Crystal  Space group  System  Method  Result
CaAu2Zn3  P6/mmm, No. 191  -  Eliashberg theory (on r2SCAN's linear response, with PBEsol's spin-orbit correction)  intrinsic coherence length ξ_0 (r²SCAN, SOC-corrected where applicable) 340 nm; λ⟨ω²⟩ (r2SCAN, with any SOC correction) 81 meV²; Allen-Dynes logarithmic average frequency ω_ln (r2SCAN, any SOC correction included) 9.3 meV
ZrTa2C3  Immm, No. 71  -  Eliashberg theory (on r2SCAN's linear response, with PBEsol's spin-orbit correction)  intrinsic coherence length ξ_0 (r²SCAN, SOC-corrected where applicable) 99 nm; λ⟨ω²⟩ (r2SCAN, with any SOC correction) 1224 meV²; Allen-Dynes logarithmic average frequency ω_ln (r2SCAN, any SOC correction included) 24.4 meV
ScHf3O  Pm-3m, No. 221  -  Eliashberg theory (on r2SCAN's linear response, with PBEsol's spin-orbit correction)  intrinsic coherence length ξ_0 (r²SCAN, SOC-corrected where applicable) 70 nm; λ⟨ω²⟩ (r2SCAN, with any SOC correction) 235 meV²; Allen-Dynes logarithmic average frequency ω_ln (r2SCAN, any SOC correction included) 14.2 meV
PdAuPb4  I422, No. 97  -  Eliashberg theory (on r2SCAN's linear response, with PBEsol's spin-orbit correction)  intrinsic coherence length ξ_0 (r²SCAN, SOC-corrected where applicable) 144 nm; λ⟨ω²⟩ 36.4 meV²; Allen-Dynes logarithmic average frequency ω_ln (r2SCAN, any SOC correction included) 5.2 meV
MoPt4  Immm, No. 71  spin-orbit: if heavy  Eliashberg theory (on r2SCAN's linear response, with PBEsol's spin-orbit correction)  intrinsic coherence length ξ_0 (r²SCAN, SOC-corrected where applicable) 385 nm; λ⟨ω²⟩ (r2SCAN, with any SOC correction) 120 meV²
TaSn2  Fddd, No. 70  -  Eliashberg theory (on r2SCAN's linear response, with PBEsol's spin-orbit correction)  intrinsic coherence length ξ_0 (r²SCAN, SOC-corrected where applicable) 64 nm; λ⟨ω²⟩ (r2SCAN, with any SOC correction) 101 meV²; logarithmically averaged phonon energy ħω_log 8.6 meV
CuAl2-type Ta2Ni  -  -  Eliashberg theory (on r2SCAN's linear response, with PBEsol's spin-orbit correction)  intrinsic coherence length ξ_0 (r²SCAN, SOC-corrected where applicable) 156 nm; λ⟨ω²⟩ (r2SCAN, with any SOC correction) 166 meV²; Allen-Dynes logarithmic average frequency ω_ln (r2SCAN, any SOC correction included) 14.5 meV